## IrGeTe₄ in P2/m, at the lattice parameters of IrSnTe₄
rVV10 results
density of states within about 0.2 eV of the Fermi level: 0.507 states/eV per atom
shear modulus (Hill average): 21.42 GPa
Young's modulus (Hill average): 53.96 GPa
Poisson's ratio (Hill average): 0.260